[HSE06 hybrid DFT] Cu2HgSnSe3S (Cm) (remark: doubtful: it includes the strain energy of another functional's geometry): ΔH_mix relative to Cu2HgSnSe4 (I-42m) and Cu2HgSnS4 (I-42m) = 2.410 meV/atom